Simulation summary

Q: What does r²SCAN+rVV10 give for tetragonal Sc5CN4 (space group I4/m)?
A: The volume is 12 Å³/atom.

Task: estimate the HSE06, of the electrons alone, at long wavelengths result for BaNb2O6 (space group C2221).
Answer: birefringence 0.077 and refractive index 2.107